[DFT (r2SCAN)] ZrTlB (P6₃/mmc, #194): ΔEf = -0.5 eV per atom
[r2SCAN+rVV10] niobium monoarsenide (I4₁md, #109): ΔEf = -0.8 eV per atom
[r2SCAN+U] mawbyite (PbFe₂(AsO₄)₂(OH)₂): ΔEf = -1.5 eV per atom
[DFT (r2SCAN)] Mn6FeOsGe (Pmn21): ΔEf = -0.1 eV per atom
[DFT (r2SCAN)] Hf₃O₄F₄ (Cmmm, #65): ΔEf = -3.9 eV per atom
[DFT (r2SCAN)] spinel triiron tetrasulfide: ΔEf = -0.5 eV per atom
[DFT (r2SCAN)] Pb₂SnIF₅ (Cm, #8): ΔEf = -2.2 eV per atom
[DFT (r2SCAN)] Na₂Cu₂F₇ (C2/c, #15): ΔEf = -2.3 eV per atom